Computed values

r2SCAN run on HfGeO4 (I41/a) finished: energy of formation = -2.8 eV per atom
r2SCAN run on Ga₄SiO₈ (C2/m, monoclinic) finished: energy of formation = -2.2 eV per atom
r2SCAN run on Ta₂Ni₉Be (P4/mmm, tetragonal) finished: energy of formation = -0.3 eV per atom
r2SCAN run on HfRhZn (Cmcm) finished: energy of formation = -0.7 eV per atom
r2SCAN run on TiNiSi-type MnCoSi finished: energy of formation = -0.5 eV per atom
r2SCAN run on ZrFe₄Si₂ (Pnnm, orthorhombic) finished: energy of formation = -0.4 eV per atom
r2SCAN run on Ba₂CaO₃ (P3̄m1, trigonal) finished: energy of formation = -2.8 eV per atom
r2SCAN run on PrRh₂Ge₂ (I4/mmm, tetragonal) finished: energy of formation = -1.0 eV per atom
r2SCAN run on Ba₃Mo₂O₉ (R3̄m, rhombohedral) finished: energy of formation = -2.8 eV per atom
r2SCAN run on ZrTaC2 (R-3m) finished: energy of formation = -0.9 eV per atom
r2SCAN run on Nb₅Al₂C₃ (R3̄m, rhombohedral) finished: energy of formation = -0.6 eV per atom
r2SCAN run on CaYNi (Cmcm) finished: energy of formation = -0.2 eV per atom
r2SCAN run on tetragonal TlInSe₂ finished: energy of formation = -0.7 eV per atom
r2SCAN run on CuNbTe2 (P21/m) finished: energy of formation = -0.4 eV per atom
r2SCAN run on RbOCN (Ima2, orthorhombic) finished: energy of formation = -1.1 eV per atom
r2SCAN run on Y6CN2 (C2/m) finished: energy of formation = -1.0 eV per atom